{"compound": "reaction Mo((CH3)3CN)2(C2H5)Cl* → Mo((CH3)3CN)2Cl* + C2H5* on Mo(110)", "method": "r2SCAN+rVV10//rev-vdW-DF2", "remark": "the same calculation in rev-vdW-DF2 missed its lab check; a bond is so stretched that an adsorbate may be little more than its pieces; an earlier saddle may be higher", "activation energy (Ea) relative to the adsorbed reactant state [eV]": 0.18}
{"compound": "the reaction CH2CCC* → CH2C* + C2* on Ru(10-15)", "method": "RPBE//rev-vdW-DF2", "activation energy (Ea) relative to the adsorbed reactant state [eV]": 1.21}
{"compound": "elementary step SiCl2OH* → SiClOH* + Cl* on Si-terminated MoSi2(10-11) (hexagonal phase)", "method": "optB88-vdW//rev-vdW-DF2", "remark": "the same calculation in rev-vdW-DF2 missed its lab check", "activation energy (Ea) relative to the adsorbed reactant state [eV]": 0.43}
{"compound": "dissociation of adsorbed CHNH2 into CHNH* and H* on Si-terminated CoSi2(111)", "method": "RPBE//rev-vdW-DF2", "activation energy (Ea) relative to the adsorbed reactant state [eV]": 0.85}
{"compound": "bond scission of adsorbed CH3C(CH)CH3 that gives CH3C(C)CH3* and H* on rhodium (111)", "method": "r2SCAN+rVV10//rev-vdW-DF2", "remark": "the same calculation in rev-vdW-DF2 missed its lab check; the slab's lower magnetic state isn't used", "activation energy (Ea) relative to the adsorbed reactant state [eV]": 0.11}
{"compound": "decomposition of adsorbed CH3CH(CH3)NCHCH to adsorbed CH3CH(CH3)N and adsorbed C2H2 on Ni/Si-terminated NiSi(111)", "method": "optB88-vdW//rev-vdW-DF2", "remark": "the same calculation in rev-vdW-DF2 missed its lab check; the surface itself rearranges", "activation energy (Ea) relative to the adsorbed reactant state [eV]": 1.35}
{"compound": "reaction SiN(CH3)2* → N(CH3)2* + Si* on Si-terminated C54-TiSi2(111)", "method": "r2SCAN+rVV10//rev-vdW-DF2", "remark": "the same calculation in rev-vdW-DF2 missed its lab check; the surface itself rearranges", "activation energy (Ea) relative to the adsorbed reactant state [eV]": 0.45}